Calculations on tetragonal W2Sc2Sr2BaKO12 [P-4m2] with r2SCAN+rVV10 yield a G-modulus of 100 GPa and an E of 251 GPa.
With r2SCAN+rVV10, we obtain for orthorhombic In6Rb2As4Se [Fmm2] a G-modulus of 18 GPa and an E of 47 GPa.
With DFT (r2SCAN), we obtain for ZrNb2C3 [P4/nmm] a G-modulus of 200 GPa and an E of 485 GPa.
Calculations on Cs2KTlF6 [Fm-3m] with r2SCAN+rVV10 yield a G-modulus of 17 GPa and an E of 45 GPa.
Calculations on Li2AgBi [F-43m] with DFT (r2SCAN) yield a G-modulus of 18 GPa and an E of 47 GPa.
With DFT (PBEsol), we obtain for tetragonal Nb5P3 [I4/mcm] a G-modulus of 111 GPa and an E of 286 GPa.
With DFT (r2SCAN), we obtain for antiperovskite ZnNi3C a G-modulus of 60 GPa and an E of 166 GPa.
With DFT (r2SCAN), we obtain for orthorhombic Ga2MoTa8Hf [Cccm] a G-modulus of 66 GPa and an E of 177 GPa.
Calculations on KPbSb [Pnma] with DFT (r2SCAN) yield a G-modulus of 5 GPa and an E of 14 GPa.
With DFT (r2SCAN), we obtain for cubic AcTe [Pm-3m] a G-modulus of 32 GPa and an E of 81 GPa.
With DFT (r2SCAN), we obtain for MoCoP [Pnma] a G-modulus of 131 GPa and an E of 338 GPa.
With DFT (r2SCAN), we obtain for orthorhombic AlCoZnO4 [Imma] a G-modulus of 102 GPa and an E of 264 GPa.